DFT results

RbLiGa2S4 (I-4) by PET-OMAD-S (machine-learned potential) -> formation energy -0.94 eV/atom